Compound	Case	Theory	Formation energy of ionised F at the conduction-band bottom [eV]
NiAs-type MgTe	F_Te defect	derived from HSE06, and from a hydrogen-like model (on r2SCAN+rVV10's band mass), and from the study of a defect (r2SCAN+rVV10, against HSE06's band edges)	1.63